Calculated properties

Calculations on the reaction O-H* + MoCp2H2 → O-MoH(C5H5)2* + H2 (MoCp2H2 = bis(cyclopentadienyl)dihydridomolybdenum) on a-HfO2 (6.7 OH/nm²) (surface cell area 1.19 nm²) with HSE06-D3(BJ)//r2SCAN+rVV10 (remark: not checked against measurements; one patch of a glass that a learned potential made) yield a final-state energy with products adsorbed, relative to reactants at infinite separation of -0.17 eV, a ΔE, separated reactants → separated products of -0.10 eV, an E(separated products) − E(separated reactants), with the surface annealed of -0.26 eV and a ΔE_des (gaseous product) of 0.07 eV.